Computed values

HSE06+D3 predicts that defect-spinel Al2S3 has a density of 2.80 g/cm^3 and an energy relative to competing phases of -67 meV per atom. In the lab, Al2S3 (wurtzite, P63mc) shows a density of 2.55 g/cm³.
DFT (r2SCAN) predicts that Zn2Be3Te5 (No. 4) has a density of 5.32 g/cm^3, an energy relative to competing phases of 14 meV per atom and an atomization energy per atom of 3.06 eV per atom.
DFT (r2SCAN) gives Ca3Ga3SbSi2O14 (No. 150) a density of 4.27 g/cm^3, an energy relative to competing phases of -8 meV per atom and an atomization energy per atom of 5.55 eV per atom.
DFT (r2SCAN) predicts that Eu3GaO (No. 140) has a density of 7.42 g/cm^3, an atomization energy per atom of 3.91 eV per atom and a N(E_F) of 1.16 per eV per atom.
r2SCAN+rVV10 predicts that NaNb6Ge6Sb6 (No. 129) has a density of 7.79 g/cm^3, an energy relative to competing phases of 37 meV per atom, an atomization energy per atom of 4.75 eV per atom and a N(E_F) of 0.30 per eV per atom.
DFT (r2SCAN) gives Ti2AuGa5 (No. 123) a density of 8.50 g/cm^3, an energy relative to competing phases of 34 meV per atom, an atomization energy per atom of 3.76 eV per atom and a N(E_F) of 0.40 per eV per atom.
r2SCAN+rVV10 predicts that HgZn15Ga2Al2S16Cl12 (No. 81) has a density of 3.66 g/cm^3, an energy relative to competing phases of 27 meV per atom and an atomization energy per atom of 3.31 eV per atom.
DFT (r2SCAN) predicts that B2 CoAl (Pm-3m) (no spin) has a density of 6.34 g/cm^3 and a N(E_F) of 0.306 per eV per atom. As measured, CoAl (Pm-3m) has a density of 6.04 g/cm³.
DFT (r2SCAN) gives La3GeSe2 (Immm) a density of 6.07 g/cm^3, an energy relative to competing phases of -6 meV per atom, an atomization energy per atom of 5.38 eV per atom and a N(E_F) of 0.34 per eV per atom.
DFT (r2SCAN) gives hexagonal ReB2 (P63/mmc) a density of 12.68 g/cm^3, an energy relative to competing phases of -92 meV per atom, an atomization energy per atom of 7.10 eV per atom and a N(E_F) of 0.20 per eV per atom. Experiment gives it a density of 12.68 g/cm³ (hexagonal, theoretical density).
DFT (r2SCAN) gives La6Rh5 (No. 163) a density of 7.54 g/cm^3, an energy relative to competing phases of 12 meV per atom, an atomization energy per atom of 5.37 eV per atom and a N(E_F) of 0.52 per eV per atom.
r2SCAN+rVV10 predicts that Sr5Bi2Te2 (R3) has a density of 5.56 g/cm^3, an energy relative to competing phases of 40 meV per atom and an atomization energy per atom of 3.71 eV per atom.
DFT (r2SCAN) gives Pb2YSbO6 (R3) a density of 8.21 g/cm^3, an energy relative to competing phases of 16 meV per atom and an atomization energy per atom of 4.97 eV per atom.
r2SCAN+rVV10 gives Ni23Ge6Se4 (No. 38) a density of 8.61 g/cm^3, an atomization energy per atom of 4.77 eV per atom and a N(E_F) of 0.353 per eV per atom.
DFT (r2SCAN) gives HfFeSi (Pnma) a density of 9.77 g/cm^3, an energy relative to competing phases of -61 meV per atom, an atomization energy per atom of 5.95 eV per atom and a N(E_F) of 0.20 per eV per atom.
revTPSS gives Zr4Ru7As6 (Im-3m) a density of 9.54 g/cm^3 and a N(E_F) of 0.51 per eV per atom.
DFT (r2SCAN) predicts that Co2Zn (I4/mmm) has a density of 8.77 g/cm^3, an energy relative to competing phases of 50 meV per atom, an atomization energy per atom of 3.63 eV per atom and a N(E_F) of 0.52 per eV per atom.
DFT (r2SCAN) gives Pd4Hg2SbTe2 (No. 194) a density of 10.37 g/cm^3, an energy relative to competing phases of 78 meV per atom, an atomization energy per atom of 2.97 eV per atom and a N(E_F) of 0.44 per eV per atom.
DFT (r2SCAN) predicts that Ta5Nb4Cd3P6S6 (No. 189) has a density of 7.58 g/cm^3, an atomization energy per atom of 5.46 eV per atom and a N(E_F) of 0.203 per eV per atom.
DFT (r2SCAN) gives CeZr2C2N (No. 129) a density of 7.08 g/cm^3, an energy relative to competing phases of 57 meV per atom, an atomization energy per atom of 7.07 eV per atom and a N(E_F) of 0.40 per eV per atom.
DFT (r2SCAN) predicts that BaB2S (No. 123) has a density of 4.12 g/cm^3, an energy relative to competing phases of 37 meV per atom and an atomization energy per atom of 5.56 eV per atom.
r2SCAN+U gives Gd7Cu16WO32 (C2) a density of 7.61 g/cm^3 and an energy relative to competing phases of 45 meV per atom.
DFT (r2SCAN) predicts that YAu3Zn2 (No. 65) has a density of 12.07 g/cm^3, an energy relative to competing phases of 39 meV per atom, an atomization energy per atom of 3.43 eV per atom and a N(E_F) of 0.51 per eV per atom.
r2SCAN+rVV10 predicts that Cs3Sc8Zr4O8N8 (No. 166) has a density of 5.15 g/cm^3, an energy relative to competing phases of 43 meV per atom, an atomization energy per atom of 6.56 eV per atom and a N(E_F) of 0.13 per eV per atom.
DFT (r2SCAN) predicts that Sc2SnO5 (Pnnm) has a density of 3.85 g/cm^3, an energy relative to competing phases of 170 meV per atom and an atomization energy per atom of 6.13 eV per atom.
DFT (r2SCAN) predicts that Pt3CuAl (No. 63) has a density of 15.96 g/cm^3, an energy relative to competing phases of 12 meV per atom, an atomization energy per atom of 5.53 eV per atom and a N(E_F) of 0.38 per eV per atom.
DFT (r2SCAN) gives AlGe (No. 2) a density of 3.91 g/cm^3, an energy relative to competing phases of 51 meV per atom, an atomization energy per atom of 3.68 eV per atom and a N(E_F) of 0.02 per eV per atom.
DFT (r2SCAN) gives Fe8AuB8 (No. 59) a density of 8.27 g/cm^3, an energy relative to competing phases of 14 meV per atom, an atomization energy per atom of 5.55 eV per atom and a N(E_F) of 0.46 per eV per atom.
r2SCAN+rVV10 gives KGa2Mo2O8(AsO4) (No. 2) (spin-unpolarized) a density of 4.18 g/cm^3 and an atomization energy per atom of 5.13 eV per atom.
DFT (r2SCAN) predicts that Sr19SiO20 (No. 4) has a density of 4.86 g/cm^3, an energy relative to competing phases of 87 meV per atom and an atomization energy per atom of 5.28 eV per atom.
DFT (r2SCAN) predicts that Sc2MgN (R-3m) has a density of 3.01 g/cm^3, an energy relative to competing phases of 46 meV per atom, an atomization energy per atom of 4.71 eV per atom and a N(E_F) of 0.49 per eV per atom.
r2SCAN+U predicts that Mg3FeSi4O12 (No. 6) has a density of 4.38 g/cm^3 and an energy relative to competing phases of 217 meV per atom.